Computed values

tungsten disulfide, 2D sheet, bilayer, parallel stacking, S over S; HSEsol; electron affinity χ: 3.72 eV
Ga2SeS, sheet; rSCAN (remark: doubtful); electron affinity χ: 3.60 eV
PtSSe, 2D sheet, double layer, interlayer rotation 180°, Se–Se eclipsed across the interface; PBE+D3(BJ) (remark: doubtful); electron affinity χ: 5.19 eV
SnSe2, sheet, two layers, parallel, Se over a deeper Se; PBE+D3(BJ); electron affinity χ: 5.27 eV
InGaTe2, sheet, two layers, turned 180°, Te over a hollow; PBE+D4 (remark: doubtful); electron affinity χ: 4.03 eV
gallium selenide, 2D sheet, 2L, θ = 180°, Se-over-hollow registry; r2SCAN; electron affinity χ: 3.81 eV
MoSeTe, 2D sheet, 2L, parallel, top-layer Se over bottom-layer Te; LDA (remark: doubtful); electron affinity χ: 3.69 eV
BP, sheet, two layers, parallel, B over a hollow; rev-vdW-DF2 (remark: doubtful); electron affinity χ: 4.43 eV
MnBi2Te4, sheet, two layers, parallel, Te over a deeper Te; r²SCAN+rVV10; electron affinity χ: 3.97 eV
InS, sheet, two layers, turned 180°, S over a hollow; PBE+D3(BJ); electron affinity χ: 4.70 eV
InTe, sheet, two layers, parallel, Te over Te; PBE+D3(BJ); electron affinity χ: 3.93 eV
InSe, sheet, two layers, parallel, Se over Se; r2SCAN; electron affinity χ: 4.42 eV
molybdenum ditelluride, 2D sheet, bilayer, 180° twist, Te on top of Mo; rev-vdW-DF2; electron affinity χ: 4.08 eV
gallium(II) sulfide, 2D sheet, bilayer, parallel stacking, S over S; PBE+D3(BJ); electron affinity χ: 3.86 eV
BiSbTe3, 2D sheet, bilayer, 180° twist, Te on top of Sb; PBE+D3(BJ); electron affinity χ: 4.30 eV
WSeTe, 2D sheet, bilayer, 180° twist, Te on top of Se; r2SCAN (remark: doubtful); electron affinity χ: 4.59 eV
cadmium iodide, 2D sheet, 2L, parallel, top-layer I over bottom-layer Cd; LDA; electron affinity χ: 4.16 eV
tin disulfide, 2D sheet, bilayer, 180° twist, S on top of Sn; LDA; electron affinity χ: 5.65 eV
PbCl2, sheet; rev-vdW-DF2; electron affinity χ: 4.47 eV
SnZnSe2, 2D sheet, bilayer, parallel stacking, Se over Se; LDA (remark: doubtful); electron affinity χ: 6.07 eV
molybdenum diselenide, 2D sheet, 2L, θ = 180°, Se-over-hollow registry; HSE06@PBE; electron affinity χ: 3.56 eV
calcium chloride, 2D sheet, bilayer, parallel stacking, Cl over Cl; PBEsol+D3(BJ); electron affinity χ: 2.54 eV
Bi2Se2Te, sheet, two layers, turned 180°, Se over Te; r²SCAN+D3(BJ); electron affinity χ: 4.69 eV
WSSe, 2D sheet, 2L, θ = 180°, S-over-hollow registry; rSCAN (remark: doubtful); electron affinity χ: 3.37 eV